First-principles data

- SnWO5 in Pm, -1.2% uniaxial strain along [001]: DFT (PBEsol) electron band mass 0.52 m₀
- O8 Si2 Sn1 Zr1 in Pm: DFT (PBEsol) electron band mass 0.57 m₀
- O8 Sn1 Ti2 Zr1 in Imm2: WC electron band mass 0.67 m₀
- F12 Li2 Ti1 W1 in R-3m, +1.5% (0001) biaxial strain: PBE+D3(BJ) (remark: doubtful) electron band mass 8.62 m₀
- Pb3 Se2 Sn2 Te3 in I4mm, +1.5% strain applied along the [110] axis: r2SCAN meta-GGA electron band mass 0.41 m₀
- thortveitite-type Cd2As2O7 in C2/m: rVV10 electron band mass 0.27 m₀
- S8 Sn3 Zr1 in R-3m, uniaxial [0001] strain of +1.6%, laterally clamped: r2SCAN+D3(BJ)-ATM electron band mass 0.46 m₀
- Ga1 Mg1 O4 Sc1 in R3m: r2SCAN+rVV10 electron band mass 0.42 m₀
- Mo3 Te8 W1 in P-6m2: r2SCAN+rVV10 electron band mass 0.51 m₀
- ScGaIn2O6 in R3, +5.4% shear strain between [11-20] and [0001]: DFT (PBEsol) electron band mass 0.28 m₀
- TiGeSiO6 in P2, -1.2% uniaxial strain along [001]: DFT (PBEsol) electron band mass 2.91 m₀
- B4 In3 N7 in Cm, external pressure of 2 GPa: vdW-DF-C09 electron band mass 0.54 m₀
- Hf1 Mg1 O6 Pb1 Ti1 in Amm2, external pressure of 6 GPa: DFT (PBEsol) electron band mass 0.86 m₀
- Ca4P2O in I4/mmm, +2.25% biaxial strain in the (110) plane: DFT (PBE) electron band mass 0.29 m₀
- O13 Pb4 Sb2 Zr2 in Imm2, external pressure of 9 GPa: r2SCAN meta-GGA electron band mass 0.35 m₀
- Mo2 Se7 Te1 W2 in P3m1, +2% (0001) biaxial strain: GFN1-xTB (tight binding) electron band mass 1.06 m₀